Computed values

orthorhombic B4N2PAs [Pmm2]
functional: vdW-DF-cx
calculated band gap: 0.00 eV

tetragonal Ni12AlAs3 [P4/mmm]
functional: MS-PBEl
calculated band gap: 0.00 eV